First-principles data

YPd4Sb2 (001) in P42/mnm, thickness t = 10.8 Å by rMS-RPBEl (remark: doubtful: it includes the strain energy of another functional's geometry) → surface energy σ 1.16 J/m^2
LaCrSe3 (010) in Pnma, thickness t = 7.9 Å by DFT-r2SCAN → maximum atom-resolved spin moment 3.117 μ_B
Sc3GeN in Cmcm, Bi_Sc center (14-fold site), 1 out of 18 by HSEsol → mean density of states in a window of roughly ±0.4 eV centred on EF 0.427 states/eV per atom
Ta3WMo in C2/m by r²SCAN+SOC → mean density of states in a window of roughly ±0.2 eV centred on EF 0.753 states/eV per atom
Ti2AlN MAX phase (10-10), thickness t = 5.1 Å by DFT (LDA) → mean density of states in a window of roughly ±0.2 eV centred on EF 0.860 states/eV per atom
BaPt2InSn in P21/m by DFT-PBEsol → ΔHf -0.75 eV atom⁻¹
Sr4Pt2Au (10-11) in R-3m, thickness t = 8.8 Å by DFT-r2SCAN → mean NN distance 2.979 Å, slab thickness d between the centres of the outermost atoms 7.656 Å, separation of the closest pair of atoms 2.651 Å
CoAg2Cu in Cm by DFT-PBEsol → mean density of states in a window of roughly ±0.4 eV centred on EF 0.733 states/eV per atom, spin polarization ratio near the Fermi energy -60.25 %, maximum atom-resolved spin moment 1.729 μ_B
Ta3TiC4, (11-20)-oriented film, slab thickness ca. 8 Å, Miller indices {110} in the underlying cubic lattice, Nb substitution at the outermost Ta positions by DFT-r2SCAN → work function Φ 3.71 eV
La2Pd6In in P-3m1, (10-11) surface, 15.5 Å film by DFT-r2SCAN → mean NN distance 2.721 Å, slab thickness d between the centres of the outermost atoms 14.53 Å, separation of the closest pair of atoms 2.616 Å
delafossite CuAlO2 in R-3m, Zn substituting for Al, 1 in 7 by DFT-PBEsol → cell spin magnetic moment 1 μ_B, maximum atom-resolved spin moment 0.117 μ_B
Zr4AuGa in P4/mcc, neutral Au_i center, 24 atoms per supercell by DFT-r2SCAN → largest displacement magnitude among host-lattice atoms 0.581 Å
palmierite-type Ba3V2O8, Y_V center, 1 out of 4 by r²SCAN+rVV10 (remark: doubtful: it includes the strain energy of another functional's geometry) → substitutional energy 4.33 eV
BaCrSeO6 in C2, neutral O_i center, 27 atoms per supercell by DFT-r2SCAN → cell spin magnetic moment 6 μ_B, maximum atom-resolved spin moment 2.069 μ_B
hcp Co (0001) in P63/mmc, thickness t = 6.0 Å by DFT-r2SCAN → surface energy σ 2.31 J/m^2 [observed: Co (β (HCP), P63/mmc): mean surface energy 2.1 J/m²]
ZrTa2WC4, (11-20)-oriented film, around 8 angstroms thick, outermost tantalum swapped out for niobium by DFT-HSE06 → work function Φ 3.70 eV
Cs2Pt3S4 in Fmmm, neutral V_S center, 36-atom supercell, elemental reference states by DFT-PBEsol → ΔEf 2.35 eV
Co2Cu5 (100) in Immm, thickness t = 3.7 Å by DFT-PBEsol (remark: doubtful) → spin polarization ratio near the Fermi energy -66.09 %
γ-Si3N4 in Fd-3m, Nb_Si center (6-fold site), 16.7% Nb-doped by PBEsol+DMFT → maximum long-time d-shell magnetic moment in the paramagnetic phase 0.677 μ_B, maximum short-time (τ = 0) d-shell moment 1.568 μ_B
ordered CdSe0.5Te0.5 (010) in Pmc21, thickness t = 7.7 Å by DFT (LDA) (remark: doubtful: it includes the strain energy of another functional's geometry) → surface energy σ 0.32 J/m^2
Zr2TiNb2N5 (110) in I4mm, thickness t = 6.6 Å by DFT-HSE06 → computed band gap Eg 0.00 eV
TiMo7N8 in P-6m2 by PET-OMat-S (machine-learned potential) → ΔHf -0.63 eV atom⁻¹
RbKPt2O4 (010) in Amm2, thickness t = 9.5 Å by MACE-MPA-0 (machine-learned potential) → surface energy σ 0.18 J/m^2
Ba2GeO2Te2 in P21/m, (010) surface, 9.6 Å film by DFT-r2SCAN → electron affinity 3.28 eV